C5Si7 (space group P3m1) was studied in GFN1-xTB (tight binding), where its V/N equals 13 Å3/atom.